compound  symmetry  system  method  remark  result
Ag2ZnAsSe4  #82  -  DFT-r2SCAN  -  ΔH_f -0.22 eV/atom
Sc2Zn2O5  P-3m1  neutral Zn vacancy, 36-atom cell, from the pure elements  r2SCAN+D3(BJ)  -  energy of formation 5.50 eV
alpha-Sr2VO4 (100)  #139  film thickness 9.4 Å  DFT-HSE06  -  net magnetization 0.14 μ_B/atom
Zn2PBr  #122  neutral Br-on-P antisite, simulation box of 32 atoms  DFT-r2SCAN  -  mean outward relaxation of the nearest neighbours around the defect 0.347 Å; largest atomic shift in the host crystal 0.425 Å
Ni2Ge  P63/mmc  Ga substituting for Ge, 1 in 12  DFT-r2SCAN  -  energy of substitution -0.36 eV
ZrCo2P2 (11-20)  #164  film thickness 7.3 Å  MS-PBEl  -  density of states N(E) averaged over approximately E_F ± 0.2 eV 0.859 states/eV per atom
SrLa2  -  (110) film, thickness of about 8 Å, with substitution of the outermost Sr by Eu  LDA+U+SOC  -  net magnetization 1.64 μ_B/atom
VTiTaO6  #102  -  r2SCANh  doubtful  calculated largest energy gap near the Fermi level 1.715 eV
Au13Cu2  #2  -  SG4  doubtful  density of states N(E) averaged over approximately E_F ± 0.4 eV 0.271 states/eV per atom
HfTi3As2P2  #156  -  DFT-PBEsol  -  density of states N(E) averaged over approximately E_F ± 0.2 eV 0.321 states/eV per atom; Voigt–Reuss–Hill shear modulus 89.43 GPa; modulus of elasticity (Hill average) 221.7 GPa; elastic stiffness coefficient c11 221.6 GPa; elastic stiffness coefficient c12 89.13 GPa; elastic stiffness coefficient c13 103.0 GPa
Hf5Si3  #193  substitutional Ca impurity at the Hf site (15-fold site), 1 out of 20  rev-vdW-DF2  -  density of states N(E) averaged over approximately E_F ± 0.4 eV 0.485 states/eV per atom
MoMn2B4  Immm  neutral B-on-Mn antisite, 35-atom cell  DFT-r2SCAN  -  mean outward relaxation of the nearest neighbours around the defect -0.039 Å; largest atomic shift in the host crystal 0.136 Å